According to r2SCAN+rVV10, a nickel dopant on an iron site in B2 iron monosilicide (1-in-16 replacement) (remark: doubtful: the average over energy may be far from the value at the Fermi level itself, and can even change the other way) has a N(E) within ~0.4 eV of E$_{F}$ of 0.368 states/eV per atom.
At the r2SCAN+D3(BJ)-ATM+SOC level, the Hf-Zr-Cu compound HfZr$_{2}$Cu [P4/mmm, #123] shows a N(E) within ~0.2 eV of E$_{F}$ of 0.738 states/eV per atom and a mean Fermi speed of 2.772 10⁵ m/s.
At the DFT-PBEsol level, substitutional chromium in nickel (Ni) (1-in-27 replacement) (remark: doubtful) shows a substitution energy E$_{sub}$ of 0.08 eV.
According to r2SCAN+SOC, a neutral vanadium vacancy (site 1 of 4) in V-Pt compound V$_{15}$Pt [Pm$\bar{3}$m, #221] (supercell size: 32 atoms, chemical potential limit: V-rich) has a formation energy of 2.84 eV.
According to r2SCAN+rVV10, a 2D slab of hafnium tin platinum selenide Hf$_{2}$Sn$_{2}$PtSe$_{10}$ [Cm, #8] (1 monolayer) has an IP of 6.01 eV.
At the optB86b-vdW level, a sheet of BiTeSe4 [P2/m] (2 layers) shows an electron work function of 5.79 eV.
According to DFT-HSE06, AlIn$_{6}$P$_{3}$As$_{4}$ [Cm, #8] has a N(E) within ~0.4 eV of E$_{F}$ of 0.354 states/eV per atom.
At the DFT-HSE06 level, a (010)-oriented RbSbS$_{2}$ surface [P$\bar{1}$, #2] (9.2 Å slab) shows a γ$_{surf}$ of 0.22 J/m2.
At the AM05 level, the Co-Au-Cu-Sn compound Co$_{2}$AuCu$_{3}$Sn$_{6}$ [P312, #149] shows a N(E) within ~0.4 eV of E$_{F}$ of 0.568 states/eV per atom.
According to optB88-vdW, a tin dopant on an arsenic site (site 4 of 4) in GaIn$_{2}$PAs$_{2}$ [Pm, #6] (1-in-8 replacement) (remark: doubtful: the moment doesn't fit the electron count, so bands are partly filled on this k-mesh) has a total magnetic moment per cell of 0.628 Bohr magnetons and a maximum spin magnetic moment on a single atom of 0.135 Bohr magnetons.
At the vdW-DF-cx level, a (11$\bar{2}$0)-oriented surface of strontium cobalt germanide SrCoGe$_{2}$ [R$\bar{3}$m, #166] (6.0 Å slab) shows an electron work function of 3.20 eV.
According to DFT-PBEsol, half-Heusler CoVGe (remark: doubtful) has a static dielectric constant ε$_{0}$ of 43.4.
According to DFT-r2SCAN, RhSn [P63/mmc] has an a-axis length of 3.918 Å, a c of 5.731 Å, a density of 9.660 g cm⁻³, a mean distance to the closest neighbouring atom of 2.678 Å and a shortest interatomic distance d$_{min}$ of 2.678 Å.
At the DFT (LDA) level, an oxygen dopant on a sulfur site in Ti$_{7}$As$_{2}$S$_{2}$ [Imm2, #44] (1-in-6 replacement) (remark: doubtful: it includes the strain energy of another functional's geometry) shows a substitution energy E$_{sub}$ of -0.23 eV.
According to DFT-r2SCAN, a (10$\bar{1}$0)-oriented surface of Sc-Au-In compound ScAuIn [P6$_{3}$/mmc, #194] (8.3 Å slab) has a N(E) within ~0.2 eV of E$_{F}$ of 0.592 states/eV per atom.
At the SG4 level, a (11$\bar{2}$0)-oriented film of calcium nickel silicide CaNiSi$_{2}$ (film thickness ~8 Å, plane indexed on the ordered lattice, Sr replacing the outermost Ca atoms) shows a N(E) within ~0.2 eV of E$_{F}$ of 0.428 states/eV per atom.